Computed values

α-cristobalite SiO2(101) slab with 4.9 single Si–OH groups per square nanometer of surface, reaction Al-O-H* + AlMe3 → Al-O-AlMe2* + CH4 (next cycle's ligand exchange; following O-H* + AlMe3 → O-AlMe2* + CH4 and then O-AlMe2* + H2O → O-AlMe(OH)* + CH4 and then O-AlMe(OH)* + H2O → O-Al(OH)2* + CH4; the grafted Al is bonded to one O and one OH of the surface), 1.63 nm² cell by HSE06-D3(BJ)//r2SCAN+rVV10 (remark: not checked against measurements; the reference surface relaxed to a lower form; the starting fragment isn't quite the equation's) → adsorption energy before reaction (negative if bound) -1.57 eV, reaction energy (from the separated reactants to the separated products) -1.46 eV, reaction energy (from the separated reactants to the separated products, at the best site found) -1.84 eV, reaction energy (from the separated reactants to the adsorbed products, before desorption) -1.69 eV, desorption energy of the gaseous product 0.23 eV